Computed values

Within DFT (r2SCAN), an O atom (bonded to 2 Ga and 1 Zn; to 3 Ga without the defect; 3.86 Å from the defect) at interstitial H (charge -1; as a hydroxyl; nearest metals Ga at 2.3 Å, Zn at 2.5 Å, Ga at 2.7 Å, Zn at 2.8 Å and Ga at 2.9 Å) in amorphous gallium zinc oxide with an atomic Ga:Zn ratio of 2:1 (remark: such values missed their lab check; a learned potential made the glass; metals trap two of the electrons) is found to have a ¹⁷O C_Q of 5.63 MHz and an asymmetry parameter of the nuclear quadrupole interaction of 0.41.
An O atom (bonded to 3 In and 1 Ga; 3.14 Å from the defect) at an O vacancy (charge 0; the missing O was bonded to 1 Ga and 3 Zn; nearest metals Ga at 1.6 Å, Zn at 1.7 Å, Zn at 1.9 Å, Zn at 2.4 Å and Zn at 3.4 Å) in non-crystalline In–Ga–Zn oxide with [In]:[Ga]:[Zn] = 2:1:3 was studied in HSE06 on r2SCAN geometries (remark: such values missed their lab check; a learned potential made the glass), where its ¹⁷O C_Q equals 2.47 MHz.